crystal; case; functional; remark; C_Q(⁶⁷Zn) [MHz]
amorphous-phase InGaZnO4; "Zn atom (bonded to 4 O; 2.65 Å from the defect) at an O vacancy holding two H (charge +2; as one H on metal and a hydroxyl; the missing O was bonded to 1 Ga and 3 Zn; nearest metals Zn at 1.8 Å, Zn at 1.9 Å, Zn at 2.7 Å, Ga at 3.1 Å and In at 3.4 Å)"; HSE06 on r²SCAN geometries; "such values missed their lab check; a learned potential made the glass"; -23.6